* amorphous Ga-Zn oxide (Ga:Zn = 1:2), O atom (bonded to 1 Ga and 3 Zn; 3.46 Å from the defect) (the higher in coupling of 2 such) at an O vacancy holding two H (charge +2; as one H on metal and a hydroxyl; the missing O was bonded to 2 Ga and 1 Zn; nearest metals Ga at 1.9 Å, Ga at 1.9 Å, Ga at 2.9 Å, Zn at 3.0 Å and Zn at 3.3 Å): HSE06 on r2SCAN geometries (remark: such values missed their lab check; a learned potential made the glass) ¹⁷O quadrupole coupling C_Q (eQV_zz/h) -2.26 MHz
* In-Ga-Zn oxide (amorphous, 3:2:1 metal atomic ratio), O atom (bonded to 2 In and 1 Ga; 2.78 Å from the defect) at interstitial H (charge -1; as a hydroxyl; nearest metals Ga at 2.4 Å, In at 2.8 Å, In at 3.0 Å, In at 3.2 Å and Ga at 3.2 Å): LAK on r2SCAN geometries (remark: such values missed their lab check; a learned potential made the glass; it may ionize in a larger cell; metals trap two of the electrons, and in HSE06 such forms are almost never as stable as charge +1; includes a lasting rearrangement of the glass) ¹⁷O quadrupole coupling C_Q (eQV_zz/h) 5.32 MHz
* amorphous Ga-Zn-O with Ga:Zn = 5:1, O atom (bonded to 2 Ga and 1 Zn at 1.81 to 1.94 Å) (the higher in coupling of 2 such), undefected host, quenched structure no. 5: HSE06 on r2SCAN geometries (remark: such values missed their lab check; a learned potential made the glass) ¹⁷O quadrupole coupling C_Q (eQV_zz/h) 5.86 MHz
* amorphous In-Zn-O with In:Zn = 1:3, O atom (bonded to 4 Zn; 3.04 Å from the defect) at an O vacancy holding two H (charge 0; as two H on metals; the missing O was bonded to 1 In and 3 Zn; nearest metals In at 2.0 Å, Zn at 2.1 Å, Zn at 2.1 Å, Zn at 2.3 Å and In at 3.3 Å): r2SCAN (remark: such values missed their lab check; a learned potential made the glass) ¹⁷O quadrupole coupling C_Q (eQV_zz/h) 2.30 MHz, asymmetry parameter η of the electric field gradient tensor 0.62
* amorphous In-Ga-O with In:Ga = 2:1, O atom (bonded to 3 In and 1 Ga; 3.03 Å from the defect) at an O vacancy holding two H (charge 0; as two H on metals; the missing O was bonded to 2 In and 2 Ga; nearest metals Ga at 2.0 Å, Ga at 2.0 Å, In at 2.6 Å, In at 2.6 Å and Ga at 3.5 Å): r2SCAN (remark: such values missed their lab check; a learned potential made the glass) ¹⁷O quadrupole coupling C_Q (eQV_zz/h) 1.96 MHz, asymmetry parameter η of the electric field gradient tensor 0.77
* In-Ga-Zn oxide (amorphous, 3:1:1 metal atomic ratio), O atom (neighbours In at 2.12 Å (which has 4 O), In at 2.13 Å (4 O), In at 2.28 Å (6 O), In at 2.40 Å (6 O); 2.31 Å from the defect) at an O vacancy (charge +2; the missing O was bonded to 2 In and 2 Zn; nearest metals Zn at 2.1 Å, In at 2.2 Å, In at 2.4 Å, Zn at 3.1 Å and In at 3.8 Å): r2SCAN (remark: such values missed their lab check; a learned potential made the glass) ¹⁷O quadrupole coupling C_Q (eQV_zz/h) 2.69 MHz, asymmetry parameter η of the electric field gradient tensor 0.28
* In-Ga-Zn oxide (amorphous, 2:1:2 metal atomic ratio), O atom (bonded to 2 In and 1 Ga; 2.56 Å from the defect) at interstitial H (charge +1; as a hydroxyl; nearest metals In at 2.5 Å, In at 2.5 Å, In at 2.7 Å, Zn at 3.0 Å and In at 3.3 Å): LAK on r2SCAN geometries (remark: such values missed their lab check; a learned potential made the glass) ¹⁷O quadrupole coupling C_Q (eQV_zz/h) 4.98 MHz
* In-Ga-Zn oxide (amorphous, 5:1:6 metal atomic ratio), O atom (bonded to 2 In, 1 Ga and 1 Zn; 2.50 Å from the defect) at an O vacancy (charge +2; the missing O was bonded to 3 In and 1 Ga; nearest metals In at 2.4 Å, In at 2.5 Å, Ga at 2.6 Å, In at 2.8 Å and Zn at 3.4 Å): r2SCAN (remark: such values missed their lab check; a learned potential made the glass) ¹⁷O quadrupole coupling C_Q (eQV_zz/h) 2.59 MHz, asymmetry parameter η of the electric field gradient tensor 0.70
* amorphous In-Ga-Zn oxide (In:Ga:Zn = 1:2:1), O atom (bonded to 2 Ga and 1 Zn; 2.91 Å from the defect) at an O vacancy holding one H (charge -1; as H on metal; the missing O was bonded to 1 In and 2 Zn; nearest metals Zn at 1.7 Å, Zn at 1.9 Å, In at 2.3 Å, Ga at 3.3 Å and Ga at 3.7 Å): HSE06 on r2SCAN geometries (remark: such values missed their lab check; a learned potential made the glass; metals trap two of the electrons, and in HSE06 such forms are almost never as stable as charge +1) ¹⁷O quadrupole coupling C_Q (eQV_zz/h) 6.07 MHz
* In-Ga-Zn oxide (amorphous, 1:4:1 metal atomic ratio), O atom (bonded to 3 Ga at 1.84 to 1.98 Å), undefected host, quenched structure no. 8: HSE06 on r2SCAN geometries (remark: such values missed their lab check; a learned potential made the glass) ¹⁷O quadrupole coupling C_Q (eQV_zz/h) 5.72 MHz
* amorphous In-Ga oxide (In:Ga = 1:1), O atom (bonded to 1 In and 2 Ga; 2.60 Å from the defect) at an O vacancy (charge 0; the missing O was bonded to 3 In and 1 Ga; nearest metals Ga at 1.6 Å, In at 2.1 Å, In at 2.6 Å, In at 2.6 Å and Ga at 3.6 Å): r2SCAN (remark: such values missed their lab check; a learned potential made the glass; the sign means little, as η is near 1) ¹⁷O quadrupole coupling C_Q (eQV_zz/h) 3.30 MHz, asymmetry parameter η of the electric field gradient tensor 0.92
* amorphous Ga-Zn oxide (Ga:Zn = 2:1), O atom (bonded to 3 Ga; 3.77 Å from the defect) at interstitial H (charge -1; as a hydroxyl; nearest metals Ga at 2.4 Å, Zn at 2.7 Å, Ga at 2.7 Å, Ga at 3.0 Å and Zn at 3.1 Å): LAK on r2SCAN geometries (remark: such values missed their lab check; a learned potential made the glass; metals trap two of the electrons) ¹⁷O quadrupole coupling C_Q (eQV_zz/h) 3.35 MHz
* amorphous Ga-Zn oxide (Ga:Zn = 1:5), O atom (bonded to 2 Ga and 1 Zn; 3.27 Å from the defect) at interstitial H (charge +1; as a hydroxyl; nearest metals Zn at 2.4 Å, Zn at 2.4 Å, Zn at 2.5 Å, Zn at 2.5 Å and Zn at 2.7 Å): LAK on r2SCAN geometries (remark: such values missed their lab check; a learned potential made the glass) ¹⁷O quadrupole coupling C_Q (eQV_zz/h) 4.26 MHz
* amorphous In-Zn-O with In:Zn = 2:1, O atom (neighbours In at 2.14 Å (which has 5 O), In at 2.19 Å (5 O), In at 2.31 Å (4 O), In at 2.54 Å (6 O); 2.1 Å from the defect) at an O vacancy (charge 0; the missing O was bonded to 3 In; nearest metals In at 1.9 Å, In at 2.0 Å, In at 2.5 Å, Zn at 3.0 Å and Zn at 3.1 Å): HSE06 on r2SCAN geometries (remark: such values missed their lab check; a learned potential made the glass) ¹⁷O quadrupole coupling C_Q (eQV_zz/h) 3.26 MHz, asymmetry parameter η of the electric field gradient tensor 0.32
* amorphous In-Zn-O with In:Zn = 5:1, O atom (bonded to 4 In and 1 Zn; 3.97 Å from the defect) at interstitial H (charge +1; as a hydroxyl; nearest metals In at 2.6 Å, In at 2.6 Å, In at 2.6 Å, In at 2.8 Å and Zn at 2.8 Å): r2SCAN (remark: such values missed their lab check; a learned potential made the glass; includes a lasting rearrangement of the glass) ¹⁷O quadrupole coupling C_Q (eQV_zz/h) 1.45 MHz, asymmetry parameter η of the electric field gradient tensor 0.81
* amorphous In-Ga-O with In:Ga = 3:1, O atom (bonded to 2 In and 1 Ga; to 2 In and 2 Ga without the defect; 2.48 Å from the defect) at an O vacancy with one H 3.7 Å away (charge -1; as H on metal; the missing O was bonded to 2 In and 1 Ga; the metals nearest to the vacant site are In at 2.0 Å, In at 2.0 Å, In at 3.4 Å, In at 3.4 Å and In at 3.5 Å): r2SCAN (remark: such values missed their lab check; a learned potential made the glass; metals trap two of the electrons, and in HSE06 such forms are almost never as stable as charge +1) ¹⁷O quadrupole coupling C_Q (eQV_zz/h) 4.36 MHz, asymmetry parameter η of the electric field gradient tensor 0.38
* amorphous Ga-Zn-O with Ga:Zn = 1:1, O atom (bonded to 2 Ga and 1 Zn; 3.64 Å from the defect) at an O vacancy holding two H (charge +2; as one H on metal and a hydroxyl; the missing O was bonded to 2 Ga and 1 Zn; nearest metals Ga at 1.5 Å, Zn at 2.4 Å, Ga at 2.5 Å, Zn at 3.1 Å and Zn at 3.3 Å): r2SCAN (remark: such values missed their lab check; a learned potential made the glass) ¹⁷O quadrupole coupling C_Q (eQV_zz/h) 4.89 MHz, asymmetry parameter η of the electric field gradient tensor 0.79
* amorphous-phase Ga2O3, O atom (bonded to 3 Ga; 3.26 Å from the defect) at interstitial H (charge -1; as a hydroxyl; nearest metals Ga at 2.4 Å, Ga at 2.5 Å, Ga at 2.8 Å, Ga at 3.0 Å and Ga at 3.0 Å): HSE06 on r2SCAN geometries (remark: such values missed their lab check; a learned potential made the glass; metals trap two of the electrons; includes a lasting rearrangement of the glass) ¹⁷O quadrupole coupling C_Q (eQV_zz/h) 5.10 MHz
* In-Ga-Zn oxide (amorphous, 1:3:6 metal atomic ratio), O atom (bonded to 1 In, 1 Ga and 1 Zn; 3.62 Å from the defect) at interstitial H (charge +1; as a hydroxyl; nearest metals Ga at 2.2 Å, Zn at 2.3 Å, Zn at 2.3 Å, Zn at 2.7 Å and Zn at 2.8 Å): LAK on r2SCAN geometries (remark: such values missed their lab check; a learned potential made the glass; includes a lasting rearrangement of the glass; the sign means little, as η is near 1) ¹⁷O quadrupole coupling C_Q (eQV_zz/h) 3.98 MHz
* amorphous In-Zn oxide (In:Zn = 1:1), O atom (bonded to 2 In and 2 Zn; 3.36 Å from the defect) at interstitial H (charge -1; as a hydroxyl; nearest metals In at 2.2 Å, Zn at 2.3 Å, Zn at 2.3 Å, Zn at 2.5 Å and Zn at 2.8 Å): r2SCAN (remark: such values missed their lab check; a learned potential made the glass; it may ionize in a larger cell; metals trap two of the electrons, and in HSE06 such forms are almost never as stable as charge +1) ¹⁷O quadrupole coupling C_Q (eQV_zz/h) 4.42 MHz, asymmetry parameter η of the electric field gradient tensor 0.27
* In-Ga-Zn oxide (amorphous, 1:1:2 metal atomic ratio), O atom (bonded to 2 In and 1 Ga; 3.39 Å from the defect) at interstitial H (charge +1; as a hydroxyl; nearest metals Zn at 2.3 Å, Zn at 2.4 Å, Ga at 2.8 Å, Zn at 3.1 Å and Ga at 3.2 Å): r2SCAN (remark: such values missed their lab check; a learned potential made the glass) ¹⁷O quadrupole coupling C_Q (eQV_zz/h) 4.39 MHz, asymmetry parameter η of the electric field gradient tensor 0.72
* amorphous In-Zn-O with In:Zn = 1:2, O atom (neighbours Zn at 1.96 Å (which has 4 O), Zn at 1.99 Å (4 O), In at 2.17 Å (6 O), In at 2.21 Å (5 O); 2.61 Å from the defect) at interstitial H (charge -1; as H on metal; nearest metals Zn at 1.8 Å, In at 2.0 Å, Zn at 2.8 Å, Zn at 3.0 Å and In at 3.0 Å): HSE06 on r2SCAN geometries (remark: such values missed their lab check; a learned potential made the glass; usually not the lowest form at this charge; the sign means little, as η is near 1) ¹⁷O quadrupole coupling C_Q (eQV_zz/h) 1.60 MHz, asymmetry parameter η of the electric field gradient tensor 0.99
* amorphous In-Ga-O with In:Ga = 1:5, O atom (bonded to 3 Ga; 3.28 Å from the defect) at interstitial H (charge -1; as H on metal; nearest metals Ga at 1.5 Å, Ga at 2.7 Å, Ga at 2.8 Å, Ga at 2.9 Å and Ga at 3.1 Å): LAK on r2SCAN geometries (remark: such values missed their lab check; a learned potential made the glass; usually not the lowest form at this charge; the sign means little, as η is near 1) ¹⁷O quadrupole coupling C_Q (eQV_zz/h) -4.82 MHz
* In-Ga-Zn oxide (amorphous, 3:1:2 metal atomic ratio), O atom (bonded to 3 In; 3.93 Å from the defect) at interstitial H (charge -1; as H on metal; nearest metals Zn at 1.7 Å, In at 1.9 Å, In at 2.2 Å, In at 2.8 Å and In at 3.2 Å): LAK on r2SCAN geometries (remark: such values missed their lab check; a learned potential made the glass; usually not the lowest form at this charge) ¹⁷O quadrupole coupling C_Q (eQV_zz/h) 4.07 MHz